Calculations on zirconium trisulphide (P21/m, monoclinic) (+2% biaxial strain in the (001) plane, other dimensions held) with r²SCAN+D3(BJ) yield a softest optical mode frequency at q = 0 (negative if unstable) of 79.84 cm⁻¹.